DFT results

compound & space group & theory & remark & result \\
\hline
tetragonal ZrNi$_{2}$B$_{2}$ (zirconium nickel boride) & I4/mmm & r2SCAN & metallic, and in good metals electrons carry most of the heat & Wiedemann–Franz electronic thermal conductivity at 300 K 50 W/(m·K); bulk/shear modulus ratio 1.61; speed of longitudinal sound waves 7.76 km s⁻¹; transverse speed of sound 4.52 km s⁻¹; mean sound velocity v$_{m}$ 5.02 km s⁻¹; Debye characteristic temperature 687 K; κ$_{min}$ 2.0 W/(m·K) \\
cubic Y-Ni-Al compound Y$_{3}$Ni$_{2}$Al$_{6}$ & Im$\bar{3}$m & r2SCAN & - & σ$_{abs}$/V for a small spherical nanoparticle in water at λ = 400–700 nm 13 μm²/μm³; σ$_{abs}$/V for a small spherical nanoparticle in water at λ = 700–1350 nm 3.9 μm²/μm³ \\
triclinic C$_{4}$H$_{4}$O$_{3}$N$_{2}$ & P$\bar{1}$ & r2SCAN+rVV10 & - & C 2p orbital occupancy per atom 2.0; C 2p-band center vs. VBM (occupied states) -6.27 eV; H 1s orbital occupancy per atom 0.4; H 1s-band center vs. VBM (occupied states) -7.82 eV; O 2p orbital occupancy per atom 4.6; O 2p-band center vs. VBM (occupied states) -4.33 eV \\
tetragonal Y-Cr-Pd compound Y$_{3}$CrPd$_{12}$ & P4/mmm & r2SCAN & - & heat of formation -0.7 eV atom⁻¹ \\
trigonal W-Mn-Al compound W$_{3}$Mn$_{8}$Al & P3m1 & r2SCAN & metallic, and in good metals electrons carry most of the heat & bulk/shear modulus ratio 1.16; speed of longitudinal sound waves 4.94 km s⁻¹; transverse speed of sound 3.13 km s⁻¹; mean sound velocity v$_{m}$ 3.44 km s⁻¹; Debye characteristic temperature 434 K; κ$_{min}$ 1.1 W/(m·K) \\
rhombohedral chromium germanium carbide & R$\bar{3}$m & r2SCAN & With all its spins parallel, the crystal lies 30 meV per spin above this order in r2SCAN, which is far more than in the model. So its spins don't follow the model, and none of these values can be relied on & ⟨μ$_{spin}$(Cr)⟩ including induced moments 2.22 μ_B \\
tetragonal Y-Co-Pd compound Y$_{4}$CoPd$_{3}$ & P4/mmm & r2SCAN & - & mean Bader atomic volume of yttrium 15.6 Å3; mean Bader atomic volume of cobalt 24.1 Å3; mean Bader atomic volume of palladium 27.1 Å3 \\
monoclinic Cu$_{2}$HgGeTe$_{3}$S & Cm & r2SCAN+rVV10 & - & DOS at E$_{F}$ 0.016 per eV per atom \\
cubic Pd-Bi compound PdBi$_{2}$ & Fm$\bar{3}$m & r2SCAN+rVV10 & - & unscreened plasma energy of the conduction electrons 5.86 eV; lowest plasmon energy ħω_pl 14.24 eV; plasmonic figure of merit −ε′/ε″ at 633 nm 0.35; solar absorptivity of the opaque material 28 %; daylight transmittance of a 10 nm film 18 %; mean imaginary dielectric constant ε₂ due to interband transitions at wavelengths of 800 to 2500 nm 50 \\
Cs2SrPbCl6 & Fm-3m & r2SCAN+rVV10 & - & shortest Sr–Cl bond length 2.81 Å; shortest Pb–Cl bond length 2.82 Å; shortest Cs–Cl bond length 3.98 Å \\
CaPd2Si2 & P4/nmm & r2SCAN & metallic, and in good metals electrons carry most of the heat & bulk/shear modulus ratio 2.95; speed of longitudinal sound waves 5.30 km s⁻¹; transverse speed of sound 2.56 km s⁻¹; mean sound velocity v$_{m}$ 2.88 km s⁻¹; Debye characteristic temperature 330 K; κ$_{min}$ 0.86 W/(m·K) \\
K2AgCuCl5 & Cmc21 & r2SCAN+U+rVV10 & - & K 3p orbital occupancy per atom 6.0; centroid of the occupied K 3p PDOS (E$_{F}$ = 0) -11.91 eV; Ag 4d orbital occupancy per atom 9.8; centroid of the occupied Ag 4d PDOS (E$_{F}$ = 0) -2.21 eV; Cu 3d orbital occupancy per atom 9.5; centroid of the occupied Cu 3d PDOS (E$_{F}$ = 0) -2.95 eV \\
Rb3Tl2Cl3F2 & I4/mmm & r2SCAN+rVV10 & - & shortest Tl–F bond length 2.58 Å; shortest Rb–Cl bond length 3.20 Å \\
orthorhombic PbCuMn$_{2}$Cl$_{8}$ (lead copper manganese chloride) & Cmmm & r2SCAN+U+rVV10 & - & b-axis hole effective mass 0.48 m_0; c-axis hole mass m$_{h}$,c 7.5 m_0; a-axis hole mass m$_{h}$,a 12 m_0 \\
triclinic KPuSn$_{2}$F$_{8}$ (potassium plutonium tin fluoride) & P$\bar{1}$ & HSE06 & - & computed bandgap 3.6 eV \\
cubic LiRaLaTeO$_{6}$ & F$\bar{4}$3m & r2SCAN shifted to the HSE06 gap & - & static refractive index n(0) 1.96; high-frequency dielectric constant 3.85; refractive index n (λ = 589 nm) 1.99; Abbe's number 43; optical absorption edge at 1 μm⁻¹ (direct transitions only) 5.26 eV; computed onset–gap separation (E$_{onset}$ − E$_{gap}$) 0.10 eV \\
monoclinic ZrF$_{4}$·3H$_{2}$O & P2$_{1}$/c & r2SCAN+rVV10 & - & shortest O–H bond length 0.97 Å; shortest H–F bond length 1.58 Å; shortest Zr–F bond length 2.04 Å \\
monoclinic Na$_{3}$Cd$_{2}$FeO$_{6}$ (sodium cadmium iron oxide) & C2/m & r2SCAN+U shifted to the HSE06 gap & - & static refractive index n(0) 2.36; high-frequency dielectric constant 5.56; refractive index n (λ = 589 nm) 2.94; Δn(λ → ∞) 0.258; Δn at 589 nm 0.692; optical absorption edge at 1 μm⁻¹ (direct transitions only) 2.00 eV \\
tetragonal Ti-Rh-Ga compound Ti$_{2}$RhGa$_{2}$ & P4/mbm & r2SCAN & - & atomic volume 15 A^3/atom \\
rhombohedral Ag$_{3}$AuSe$_{2}$ (silver gold selenide) & R32 & r2SCAN+SOC & - & valence-band spin splitting Δ$_{v}$ 170 meV; spin splitting Δ$_{CB}$ 22 meV; linear spin-splitting coefficient of the conduction band 0.36 eV Å \\
rhombohedral Ca-Pt-Au compound Ca$_{4}$Pt$_{2}$Au & R$\bar{3}$m & r2SCAN & - & DOS at E$_{F}$ 0.39 per eV per atom \\
tetragonal Sc-Zr-Pt compound Sc$_{4}$ZrPt$_{5}$ & P4/mmm & r2SCAN & - & plasma energy ħω_p 6.32 eV; root-mean-square Fermi velocity 6.41 ×10⁵ m/s; figure of merit ρ$_{0λ}$ 8.32 ×10⁻¹⁶ Ω m²; ħω_p,min 5.48 eV; largest principal plasma frequency 6.70 eV; product of bulk resistivity and mean free path (ρ$_{0λ}$) along the optimal axis 7.42 ×10⁻¹⁶ Ω m² \\
tetragonal Mg-Ag-Zn compound MgAg$_{4}$Zn$_{2}$ & I4/mmm & r2SCAN & - & unscreened plasma energy of the conduction electrons 7.59 eV; lowest bare plasma energy over all polarisations 7.50 eV; lowest plasmon energy ħω_pl 7.95 eV; plasmonic figure of merit −ε′/ε″ at 633 nm 1.5; solar absorptivity of the opaque material 17 %; daylight transmittance of a 10 nm film 24 % \\
1T-PdS2 & P-3m1 & r2SCAN+rVV10 & - & Pd 4d orbital occupancy per atom 8.5; centroid of the occupied Pd 4d PDOS (E$_{F}$ = 0) -4.52 eV; S 3p orbital occupancy per atom 4.3; centroid of the occupied S 3p PDOS (E$_{F}$ = 0) -3.80 eV \\